* Pt2Ir2Ni3 (No. 166): r²SCAN (remark: the magnetic order is undecided) magnetic moment per atom 0.00 μB per atom
* Sc2LaO4 (No. 63): r²SCAN bulk modulus 171 GPa
* Ca3SrSiTe2 (No. 5): r2SCAN+rVV10 shear modulus 23 GPa, Young's modulus 57 GPa
* Mo3HfSe8 (No. 156): HSE06+D3 V/N 19.8 Å^3/atom
* Cu2Pb5SrS7 (No. 1): r²SCAN ΔE_f -0.79 eV/atom
* InCd7Mg23CuO32 (No. 8): r2SCANh calculated band gap E_g 1.05 eV
* Bi2Ta4Ti2Na (No. 139): r²SCAN calculated band gap E_g 0.00 eV
* Tl4S3 (Pnma): the study of doping limits (r2SCAN, against HSE06's band edges) VBM-referenced Fermi energy at the hole-doping limit 0.04 eV